Calculated properties

AlPt3Ca3 in Cmcm
functional: r2SCAN
remark: metallic, and in good metals electrons carry most of the heat
bulk over shear modulus: 2.41
longitudinal sound speed: 3.88 km/s
transverse sound speed: 2.01 km/s
mean sound speed: 2.25 km/s
Debye temperature: 239 K
minimum lattice thermal conductivity: 0.56 W/(m K)

FeInTeO6 in P42nm
functional: r2SCAN+U
electrons per atom (filled shells, Te 5s): 0.7
band centre from the valence band top (filled shells, Te 5s): -9.80 eV
electrons per atom (filled shells, Te 5p): 1.2
band centre from the valence band top (filled shells, Te 5p): -5.59 eV
electrons per atom (filled shells, O 2p): 5.0
band centre from the valence band top (filled shells, O 2p): -2.66 eV

Ir4ScLa in F-43m
functional: r2SCAN
colour CIELAB (L*): 86
colour CIELAB (a*): 3
colour CIELAB (b*): -3
colour CIELAB (C*): 4

Rh6MgP4 in P-6m2
functional: r2SCAN
reflectance (450 nm): 47 %
reflectance (550 nm): 45 %
reflectance (633 nm): 49 %
reflectance (650 nm): 50 %

C15H18ClNO4S in P2_1
functional: r2SCAN+rVV10
electrons per atom (filled shells, C 2p): 2.7
band centre from the valence band top (filled shells, C 2p): -4.86 eV
electrons per atom (filled shells, H 1s): 0.7
band centre from the valence band top (filled shells, H 1s): -4.99 eV
electrons per atom (filled shells, O 2p): 4.6
band centre from the valence band top (filled shells, O 2p): -3.90 eV

C30H26N12S2 in P-1
functional: r2SCAN+rVV10
mean Bader charge (C): 0.32 e
mean Bader charge (H): 0.14 e
mean Bader charge (N): -1.08 e
mean Bader charge (S): -0.10 e

WFr2I6 in Fm-3m
functional: r2SCAN+U+rVV10
magnetic moment: 0.00 μB/atom

Al2Zn6Cu in C2/m
functional: r2SCAN
electrons per atom (filled shells, Cu 3d): 9.7
band centre from the Fermi level (filled shells, Cu 3d): -4.05 eV
electrons per atom (filled shells, Zn 3d): 10
band centre from the Fermi level (filled shells, Zn 3d): -7.91 eV
electrons per atom (filled shells, Al 3p): 3.1
band centre from the Fermi level (filled shells, Al 3p): -4.30 eV

AlSc3Na4Te8 in R-3m
functional: r2SCAN+rVV10
electrons per atom (filled shells, Sc 3d): 1.6
electrons per atom (filled shells, Al 3p): 1.8
electrons per atom (filled shells, Te 5s): 1.8
band centre from the valence band top (filled shells, Te 5s): -10.70 eV
electrons per atom (filled shells, Te 5p): 4.8
band centre from the valence band top (filled shells, Te 5p): -2.22 eV

PtY8Te4S3 in R-3m
functional: r2SCAN+rVV10
unscreened plasma energy of free electrons: 2.25 eV
lowest plasmon: 16.25 eV
sunlight absorbed by an opaque piece: 58 %
daylight through a 10 nm film: 55 %
width of hyperbolic range: 0.00 eV
mean interband ε2 from 800 to 2500 nm: 20

TiIn2F6 in P-3m1
functional: r2SCAN+U shifted to the HSE06 gap
refractive index at long wavelengths: 1.93
electronic permittivity: 3.71
refractive index at 589 nm: 2.01
birefringence at long wavelengths: 0.070
birefringence at 589 nm: 0.092
Abbe number: 15

Ga4RhNi2Sr in R-3m
functional: r2SCAN
field gradient's asymmetry (Rh): 0.00

GdLaS3 in Pnma
functional: r2SCAN
magnetic moment: 0.00 μB/atom

Al2S3 in C2/m
functional: r2SCAN with spin–orbit coupling
r2SCAN gap with the coupling: 2.04 eV
lab value: Al2S3 (wurtzite): band gap 4.1 eV (298 K)

C6H5Ag2BrO5S in P21/c
functional: r2SCAN+rVV10
quadrupole coupling size (Br): 522 MHz
highest NQR line (Br): 262 MHz

Cu2Ti3O in P4_132
functional: r2SCAN
states at the Fermi level per eV per atom of its element (Ti 3d): 1.03
states at the Fermi level per eV per atom of its element (Cu 3d): 0.15
states at the Fermi level per eV per atom of its element (O 2p): 0.045

NbVCP in P63mc
functional: r2SCAN
calculated band gap: 0.00 eV

NbCoLaBaO6 in P1
functional: r2SCAN+U
elastic constant (C45): -0.8 GPa
elastic constant (C46): 2.6 GPa
elastic constant (C56): -0.4 GPa

Ag8Ca3Sr in R3m
functional: r2SCAN
reflectance (450 nm): 62 %
reflectance (550 nm): 80 %
reflectance (633 nm): 84 %
reflectance (650 nm): 84 %

Hg2ZnO6Se in P-1
functional: r2SCAN
energy above hull: 0.0 meV/atom
cohesive energy: 3.01 eV/atom
density: 7.49 g/cm³
formation energy with spin-orbit coupling: -0.814 eV/atom

Zr3NiPdAuZn3 in P-6
functional: r2SCAN
plasma frequency: 3.11 eV
rms Fermi velocity: 3.09 ×10⁵ m/s
resistivity times mean free path: 16.9 ×10⁻¹⁶ Ω m²
lowest plasma frequency: 2.12 eV
highest plasma frequency: 4.47 eV
resistivity times mean free path along best axis: 8.61 ×10⁻¹⁶ Ω m²

Al3ZnZr2 in P6_3/mmc
functional: r2SCAN
states at the Fermi level per eV per atom of its element (Zr 4d): 1.17
states at the Fermi level per eV per atom of its element (Zn 3d): 0.018
states at the Fermi level per eV per atom of its element (Al 3p): 0.13

ZnLa2Se4 in P2_1/m
functional: HSE06
calculated band gap: 0.89 eV
lab value: ZnLa2Se4 (phase not stated): band gap 1.86 eV

Sr2NiZn7 in P-4m2
functional: r2SCAN
states at the Fermi level per eV per atom of its element (Sr 4d): 0.82
states at the Fermi level per eV per atom of its element (Ni 3d): 0.67
states at the Fermi level per eV per atom of its element (Zn 3d): 0.007

Pa2MgCeO8 in I-4m2
functional: r2SCAN shifted to the HSE06 gap
refractive index at long wavelengths: 2.23
electronic permittivity: 4.97
refractive index at 589 nm: 2.31
birefringence at long wavelengths: 0.006
birefringence at 589 nm: 0.004
Abbe number: 21

Sc2Zr3 in R-3m
functional: r2SCAN
shear modulus: 27.9 GPa
Young's modulus: 74.1 GPa
Poisson ratio: 0.33
density: 5.08 g/cm³
hydrostatic bulk modulus: 71.4 GPa
universal anisotropy index: 2.2

Mg4IrBi in C2/c
functional: HSE06
calculated band gap: 0.00 eV

GaYSr in Cmcm
functional: r2SCAN
volume: 34.2 Å³/atom

Cu4Ti2Sc in I4/mmm
functional: r2SCAN
resistivity times mean free path along worst axis: 24.0 ×10⁻¹⁶ Ω m²

Sn2CoSc2 in C2/m
functional: r2SCAN
calculated band gap with spin-orbit coupling: 0.00 eV

MoSi2-type ZnTi2 in I4/mmm
functional: r2SCAN
mean Bader charge (Zn): -1.14 e

Gd6C3Cl5 in C2/m
functional: r2SCAN
log moment slope with log volume: 0.02
hydrostatic bulk modulus: 47.3 GPa